| formula | symmetry | system | functional | valence band maximum below the vacuum level [eV] |
|---|---|---|---|---|
| La4N2O3(010) surface | C2/m | 5.5 Å thick film | r2SCAN | 2.91 |
| Li2ZrO3 | Cmmm | (010) surface, 14.2 Å film | HSE12s | 7.23 |